DFT results

Task: estimate the PBE result for the $\mathrm{Cd_{Ga}}$ defect in tetragonal GaIn$_2$Sb$_3$ (I-4m2) (1 in 5).
Answer: cell length a 4.615 Å, lattice constant c 19.53 Å, mean dopant–neighbour distance over the 4 closest atoms 2.857 Å and per-atom volume change ΔV/V$_0$ 0.835 %

Q: What does rVV10 give for orthorhombic Br$_3$Cl$_3$Ru$_2$ (Amm2)?
A: The cell length a is 5.810 Å, the unit-cell edge length b is 10.82 Å and the lattice constant c is 6.263 Å.

Q: What does r2SCAN give for orthorhombic Si$_4$TaTi$_2$W (Pmm2)?
A: The cell length a is 3.035 Å, the unit-cell edge length b is 8.094 Å, the lattice constant c is 4.866 Å, the mass density is 7.958 g/cc, the average nearest-neighbour interatomic distance is 2.613 Å and the W–neighbour distance averaged over the 12 closest atoms is 2.765 Å.

Task: estimate the PBEsol result for B1 yttrium bismuthide.
Answer: cell length a 6.236 Å, mass density 8.158 g/cc, average nearest-neighbour interatomic distance 3.118 Å and shortest interatomic distance 3.118 Å
As measured, YBi (Fm-3m) has a = 6.256 Å (NaCl type).

Task: estimate the PBEsol result for As substituting for Ge (site 4 of 6) in Ge3Si (P3m1) (16.7% As).
Answer: cell length a 4.023 Å, lattice constant c 12.75 Å, mean dopant–neighbour distance over the 4 closest atoms 2.462 Å and per-atom volume change ΔV/V$_0$ 1.765 %

Q: What does PBE give for trigonal Al$_6$As$_2$P$_3$Sb (P3m1)?
A: The cell length a is 4.018 Å and the lattice constant c is 19.87 Å.

Task: estimate the PBEsol result for Y substituting for Nb in NbSi2C3 (P3m1) (11.1% Y).
Answer: cell length a 3.163 Å, lattice constant c 8.095 Å, mean dopant–neighbour distance over the 4 closest atoms 2.266 Å and per-atom volume change ΔV/V$_0$ 1.196 %

Q: What does PBE give for the $\mathrm{Pb_{Al}}$ defect in tetragonal aluminium phosphide (I-4m2) (under -0.8% of biaxial strain in the (001) plane, 25% Pb)?
A: The cell length a is 3.866 Å, the lattice constant c is 5.947 Å, the mean dopant–neighbour distance over the 4 closest atoms is 2.707 Å and the per-atom volume change ΔV/V$_0$ is 7.257 %.

Q: What does PBE give for orthorhombic MnNiP (Pnma)?
A: The cell length a is 5.870 Å, the unit-cell edge length b is 3.438 Å, the lattice constant c is 6.762 Å, the mass density is 7.039 g/cc, the average nearest-neighbour interatomic distance is 2.241 Å and the shortest interatomic distance is 2.182 Å.

Q: What does rVV10 give for hexagonal MoNbS$_4$ (P-6m2)?
A: The cell length a is 3.295 Å and the lattice constant c is 12.31 Å.

Task: estimate the PBE result for rhombohedral Cl$_2$CsNa (R-3m).
Answer: cell length a 4.443 Å, lattice constant c 22.73 Å, mass density 2.907 g/cc, average nearest-neighbour interatomic distance 3.090 Å and shortest interatomic distance 2.976 Å

Q: What does r2SCAN give for the $\mathrm{Ag_{Rh}}$ defect in tetragonal RhTi$_2$ (I4/mcm) (12.5% Ag)?
A: The cell length a is 6.086 Å, the lattice constant c is 5.367 Å, the mean dopant–neighbour distance over the 10 closest atoms is 2.714 Å and the per-atom volume change ΔV/V$_0$ is 0.236 %.